bare Ru(0001) as against amorphous Ta2O5 with 4.7 × 10¹⁴ OH/cm², initial uptake of bis(acetylacetonato)dicarbonylruthenium with no inhibitor, P_prec = 10 Pa | transition-state theory on optB88-vdW//r2SCAN+rVV10 (no better than guessing on published processes) (remark: r2SCAN+rVV10 missed its lab check on sticking probabilities; first steps on ideal surfaces, not a film's selectivity; one patch of a glass that a learned potential made; the slab has a lower form; this approach missed its lab check on selectivity; uptake on Ru(0001) may be too high; uptake on Ta2O5 may be too low) | orders of magnitude by which uptake on Ru(0001) is faster than on Ta2O5 at 150 °C 0.0 | orders of magnitude by which uptake on Ru(0001) is faster than on Ta2O5 at 350 °C 4.4